Calculations on a C atom (in C2H6N; bonded to 3 H and N; one of 2 alike) of reacted Ta(NMe2)5 (split into C8H24N4Ta (on O) and C2H6N (on Si)) on dehydrated a-SiO2 surface carrying free OH groups (1.4 per nm²) alongside strained, exposed Si atoms (coverage 0.69 per nm²) with PBEsol ΔSCF on r2SCAN+rVV10 geometries (remark: not checked against measurements; one small patch, and a learned potential made the glass; the surface is metastable, as it has a lower form; other products may be lower) yield a core-level C 1s binding-energy shift (relative to C bonded to 3 H and N in gaseous Ta(NMe2)5) of 0.97 eV.